{"compound": "Bi3 Ge2 Sb1 Te8", "space_group": "P1, #1", "system": "neutral Ge antisite on the Te site (Ge_Te) (site 8 of 8), 28 atoms per supercell, pure elements as reference", "method": "r2SCAN meta-GGA", "remark": "doubtful: it includes the strain energy of another functional's geometry", "formation enthalpy [eV]": 2.0}
{"compound": "Ba1 Ge3 Se4", "space_group": "Pm, #6", "method": "optB88-vdW", "computed max. energy gap near E_F [eV]": 0.670, "computed occupied-unoccupied gap [eV]": 0.670}
{"compound": "Hf1 Se3 Te3 Zr2", "space_group": "Cm, #8", "system": "atomically thin sheet, 2 monolayers", "method": "DFT-LDA", "DOS near E_F (about ±0.2 eV) [states/eV per atom]": 0.218}
{"compound": "Ge1 Se5 Sn4", "space_group": "I4, #79", "method": "DFT (PBEsol)", "shear modulus (VRH average) [GPa]": 23.96, "modulus of elasticity (Hill average) [GPa]": 62.02, "stiffness matrix element C11 [GPa]": 127.6, "stiffness matrix element C12 [GPa]": 26.23, "stiffness matrix element C13 [GPa]": 7.59, "stiffness matrix element C33 [GPa]": 117.1}
{"compound": "As1 Hf1 P1 Zr1", "space_group": "P-3m1, #164", "system": "substitutional Y on the Hf site (Y_Hf), 1-in-8 replacement", "method": "HSE06 hybrid DFT", "DOS near E_F (about ±0.4 eV) [states/eV per atom]": 0.227}
{"compound": "Cl6 In1 Na3", "space_group": "R3, #146", "system": "substitutional Pb on the Na site (Pb_Na) (site 3 of 3), 1-in-9 replacement", "method": "PBEsol+D3(BJ)", "net magnetic moment of the simulation cell (spin only) [μB]": 1, "max. atomic spin moment m_s [μB]": 0.433}
{"compound": "Pt4 Si4 Ti3 Zr1", "space_group": "Pm, #6", "method": "HSE06 hybrid DFT", "DOS near E_F (about ±0.4 eV) [states/eV per atom]": 0.202}
{"compound": "Mg2 S1 Se3 Te4 Zn6", "space_group": "Fmm2, #42", "method": "SevenNet-l3i5 (machine-learned potential)", "volume [Å^3/atom]": 27}
{"compound": "Tb3Y2Ru2O12", "space_group": "C2/m", "method": "DFT (PBEsol)", "average bond length from Y to its 6 closest atoms [Å]": 2.309, "average bond length from Tb to its 6 closest atoms [Å]": 2.264}
{"compound": "YGaSe2", "space_group": "R-3m", "system": "(11-20) surface, 6.0 Å film", "method": "HSE06 hybrid DFT", "ionization potential (IP) [eV]": 4.4}
{"compound": "Na1 Se8 Ti5", "space_group": "C2/m, #12", "system": "neutral Se monovacancy (V_Se) (site 4 of 4), 28 atoms per supercell, pure elements as reference", "method": "r2SCAN+SOC", "remark": "doubtful: it includes the strain energy of another functional's geometry", "formation enthalpy [eV]": 3.0}
{"compound": "Au1 Ca1 Zn3", "space_group": "C2/c, #15", "system": "substitutional In on the Au site (In_Au), 1-in-6 replacement", "method": "r2SCAN meta-GGA", "energy of substitution [eV]": 0.8}
{"compound": "SnGePb6", "space_group": "P-42m", "method": "DFT (PBEsol)", "formation enthalpy [eV per atom]": 0.3}
{"compound": "Fe1 La2 Ru1 Si4", "space_group": "Amm2, #38", "method": "MACE-MPA-0 (machine-learned potential)", "lowest optical phonon frequency at Γ (imaginary shown as negative) [cm^-1]": 91.03}
{"compound": "Si4 Zr5", "space_group": "P63/mcm, #193", "system": "neutral Si monovacancy (V_Si) (8-fold site), silicon-rich, 36 atoms/cell", "method": "r2SCAN meta-GGA", "formation enthalpy [eV]": 1.0}
{"compound": "CsCl-type OsAl", "system": "(1 1 0) slab, film thickness 8.5 Å", "method": "r2SCAN meta-GGA", "E_vac − E_F [eV]": 4.9}
{"compound": "Ga1 Nb2 Zn3", "space_group": "R-3m, #166", "method": "rev-vdW-DF2", "DOS near E_F (about ±0.4 eV) [states/eV per atom]": 0.446}
{"compound": "Al4Zr2C5", "space_group": "C2/m", "method": "WC", "DOS near E_F (about ±0.4 eV) [states/eV per atom]": 0.169}
{"compound": "Al1 In1 La1", "space_group": "P31m, #157", "system": "neutral In antisite on the Al site (In_Al) (next to 6 In and 3 La), 27 atoms per supercell, pure elements as reference", "method": "DFT (PBEsol)", "formation enthalpy [eV]": 0.0}
{"compound": "Ca1 O4 W1", "space_group": "I41/a, #88", "system": "substitutional Mn on the Ca site (Mn_Ca), 25% Mn substitution", "method": "r2SCAN meta-GGA", "net magnetic moment of the simulation cell (spin only) [μB]": 5, "max. atomic spin moment m_s [μB]": 4.565}
{"compound": "Br2 H1 K1", "space_group": "P63/mmc, #194", "system": "(11-20) slab, film thickness 10.2 Å", "method": "r2SCAN+rVV10", "γ_surf [J/m2]": 0.2}
{"compound": "K1 La1 S2", "space_group": "R-3m, #166", "method": "r2SCAN+D3(BJ)", "formation enthalpy [eV per atom]": -2.3}
{"compound": "Hg2 Se5 Zn3", "space_group": "Cm, #8", "system": "neutral Hg antisite on the Se site (Hg_Se) (site 2 of 3), 30-atom supercell", "method": "DFT (PBEsol)", "computed max. energy gap near E_F [eV]": 0.367, "computed occupied-unoccupied gap [eV]": 0.367}
{"compound": "C1 Hf3 N2 Nb1", "space_group": "Imm2, #44", "system": "(0 1 0) slab, film thickness 4.5 Å", "method": "HSE06 hybrid DFT", "computed band gap [eV]": 0.0}
{"compound": "Al8 Cu2 Mo1 Nb1", "space_group": "P312, #149", "system": "neutral Al monovacancy (V_Al) (next to 6 Al, 3 Cu and 3 Nb), 36-atom supercell", "method": "v2-sregTM", "DOS near E_F (about ±0.4 eV) [states/eV per atom]": 0.506}
{"compound": "SrCuAuSn2", "space_group": "P1", "method": "WC", "remark": "doubtful: it includes the strain energy of another functional's geometry", "ΔE_mix vs. C2/m SrCu2Sn2 and C2/m SrAu2Sn2 [meV/atom]": 2.378}
{"compound": "TiNiSi-type YPdAl", "system": "(0 0 1) slab, film thickness 11.5 Å", "method": "DFT (PBEsol)", "E_vac − E_F [eV]": 3.3}
{"compound": "Ca6GaAl", "space_group": "I4/mmm", "method": "HSE06 hybrid DFT", "remark": "doubtful: it includes the strain energy of another functional's geometry", "formation enthalpy [eV per atom]": -0.2}
{"compound": "Au1 O8 P2 Rh1", "space_group": "C2/m, #12", "method": "MACE-MPA-0 (machine-learned potential)", "volume [Å^3/atom]": 13}
{"compound": "Al2 As7 Ga5", "space_group": "I-4m2, #119", "method": "HSE06 hybrid DFT", "computed max. energy gap near E_F [eV]": 1.731, "computed occupied-unoccupied gap [eV]": 1.731}
{"compound": "In10Sn4Bi", "space_group": "I4/m", "method": "r2SCAN meta-GGA", "DOS near E_F (about ±0.4 eV) [states/eV per atom]": 0.399}
{"compound": "Co2 Pt1", "system": "film with its surfaces parallel to the (110) planes, ≈7-Å-thick layer, film plane {100} in the underlying cubic frame, outermost Co exchanged for Ni", "method": "PBEsol+SOC", "E_vac − E_F [eV]": 5.2}